With PBE0-D3(BJ)//ωB97X-D3(BJ), we obtain for the gas-phase dissociative electron attachment e⁻ + Ge(NHMe)(NEtMe) → Ge(NHMe) + NEtMe⁻ (remark: not checked against measurements) a thermochemical threshold Eth(0 K) of 2.41 eV.
With CCSD(T)//ωB97X-D3(BJ), we obtain for the gas-phase dissociative electron attachment e⁻ + LaOBr → LaBr⁻ + O (remark: not checked against measurements) a thermochemical threshold Eth(0 K) of 6.65 eV.
With B2GP-PLYP-D3(BJ)//ωB97X-D3(BJ), we obtain for the gas-phase dissociative ionization e⁻ + AlMe2(acac) → AlMe(acac)⁺ + CH3 + 2 e⁻ (acac: acetylacetonato) (remark: not checked against measurements) a thermochemical threshold Eth(0 K) of 8.54 eV.
With r2SCAN-D4//ωB97X-D3(BJ), we obtain for the gas-phase ion-pair formation e⁻ + IrCp(OH2) → Ir(OH2)⁺ + Cp⁻ + e⁻ (remark: not checked against measurements; includes a large, rough spin-orbit shift; a ground state's spin is unsure) a thermochemical threshold Eth(0 K) of 9.34 eV.
With B2GP-PLYP-D3(BJ)//ωB97X-D3(BJ), we obtain for the gas-phase dissociative ionization e⁻ + GeH2(OH2) → GeH2 + H2O⁺ + 2 e⁻ (remark: not checked against measurements) a thermochemical threshold Eth(0 K) of 12.96 eV.
With B2GP-PLYP-D3(BJ)//ωB97X-D3(BJ), we obtain for the gas-phase ion-pair dissociation e⁻ + ZrH3Cl → ZrH3⁺ + Cl⁻ + e⁻ (remark: not checked against measurements) a thermochemical threshold Eth(0 K) of 9.24 eV.
Calculations on the gas-phase ion-pair formation e⁻ + InCl2(OSiMe3) → InCl(OSiMe3)⁺ + Cl⁻ + e⁻ with ωB97M-V//ωB97X-D3(BJ) (remark: not checked against measurements) yield a thermochemical threshold Eth(0 K) of 7.63 eV.
With ωB97M-V//ωB97X-D3(BJ), we obtain for the gas-phase dissociative ionization e⁻ + TaF5(CO) → TaF5 + CO⁺ + 2 e⁻ (remark: not checked against measurements) a thermochemical threshold Eth(0 K) of 14.60 eV.